The (11-20) face of rhombohedral BaMgPdAl [R3m, No. 160] (d_slab = 4.5 Å) was studied in DFT-r2SCAN, where its N(E) within ~0.2 eV of EF equals 0.985 states/eV per atom.

Neutral V_Pr in tetragonal PrRu2Ge2 [I4/mmm, No. 139] (25-atom supercell, referenced to the pure elements) was studied in DFT-r2SCAN (remark: doubtful: it includes the strain energy of another functional's geometry), where its defect formation enthalpy ΔHf equals 4.96 eV.

monoclinic CuZrBr6 [C2, No. 5] was studied in HISS, where its theoretical E_gap (HOMO-LUMO) equals 2.378 eV and its largest atomic spin magnetic moment equals 0.598 Bohr magnetons.

Within PBEsol+U, neutral V_Ti in orthorhombic SrMg2Ti2O7 [Imm2, No. 44] (24 atoms/cell) (remark: doubtful: the moment doesn't fit the electron count, so bands are partly filled on this k-mesh) is found to have a M_tot per cell of 3.379 Bohr magnetons and a largest atomic spin magnetic moment of 0.637 Bohr magnetons.